Simulation summary

Compound & System & Theory & Remark & Distance from W to its nearest atom [Å] \\
\hline
interstitial W impurity in a-Si:H with hydrogen concentration of 10 at.% & total cell charge 0, mean over cells of the lowest-energy site & r2SCAN & this method missed its lab check; a learned potential made the glass & 2.19 \\